Calculated properties

transition-state theory on optB88-vdW//r²SCAN+rVV10 (no better than guessing on published processes) gives the initial uptake of bis(ethylcyclopentadienyl)ruthenium after the inhibitor butanal (100 Pa; a full layer wherever it stays) on bare Ru(0001) versus amorphous HfO2 with 6.7 OH per nm² (precursor at 10 Pa) (remark: r2SCAN+rVV10 missed its lab check on sticking probabilities; first steps on ideal surfaces, not a film's selectivity; one patch of a glass that a learned potential made; this approach missed its lab check on selectivity; uptake on HfO2 is rough; uptake on Ru(0001) is rough) a log10(R_Ru(0001)/R_HfO2) for uptake at 350 °C of 0.4.